clean ruthenium (0001) surface, reaction Hf(NEtMe)4 → C12H31HfN4* + H* (by C-H scission; Hf(NEtMe)4 = tetrakis(ethylmethylamido)hafnium) at a full inhibitor layer of trimethoxy(propyl)silane (bound by Si(nPr)(OMe)3 → SiC6H15O3* + ½ H2; 1.9 per nm²), less one molecule per cell,, surface cell area 1.57 nm² by r2SCAN+rVV10 → reacting C-H distance at the transition state 1.58 Å, reacting H-Ru distance at the transition state 1.62 Å, reacting C-Ru distance at the transition state 2.30 Å
clean copper (111) surface, reaction HfCp(NMe2)3 → C11H22HfN3* + H* (by C-H scission; HfCp(NMe2)3 = (cyclopentadienyl)tris(dimethylamido)hafnium) at a full inhibitor layer of HCOOH (bound by HCOOH → CHO2* + ½ H2; 6.7 per nm²), surface cell area 1.48 nm² by r2SCAN+rVV10 (remark: an unconfirmed saddle; the inhibitors move aside, over an unknown barrier) → reacting C-H distance at the transition state 1.47 Å, reacting H-Cu distance at the transition state 2.58 Å, reacting C-Cu distance at the transition state 3.34 Å
bare W(110), reaction Hf(NMe2)4 → C8H23HfN4* + H* (by C-H scission; Hf(NMe2)4 = tetrakis(dimethylamido)hafnium) at a full inhibitor layer of (dimethylamino)trimethylsilane (bound by SiMe3(NMe2) → SiC5H14N* + ½ H2; 2.0 per nm²), 1.48 nm² cell by r2SCAN+rVV10 (remark: an unconfirmed saddle; the inhibitors move aside, over an unknown barrier) → reacting C-H distance at the transition state 1.65 Å, reacting H-W distance at the transition state 2.26 Å, reacting C-W distance at the transition state 2.54 Å
clean molybdenum (110) surface, reaction Mo(PhEt)2 → C16H19Mo* + H* (by C-H scission; Mo(PhEt)2 = bis(ethylbenzene)molybdenum) at a full inhibitor layer of aniline (bound by aniline → C6H6N* + ½ H2; 2.6 per nm²), less one molecule per cell,, surface cell area 1.54 nm² by r2SCAN+rVV10 (remark: a spectator ligand has slipped on or left its metal) → reacting C-H distance at the transition state 1.32 Å, reacting H-Mo distance at the transition state 1.85 Å, reacting C-Mo distance at the transition state 2.29 Å